C10H18Br2N4S2Sn in P-1 | HSE06+D3(BJ) | theoretical band-gap energy 4.53 eV
tetragonal ordered Mg₀.₁₂₅Cd₀.₇₅Zn₀.₁₂₅S in #111, under 1 GPa | LC-ωPBE | theoretical band-gap energy 7.53 eV